ScZr12In3 in P4/mmm
functional: r2SCAN meta-GGA
incompressibility: 94 GPa

Fe2Co (131) in Cmcm
functional: r2SCAN meta-GGA
E_surf: 2.67 J/m^2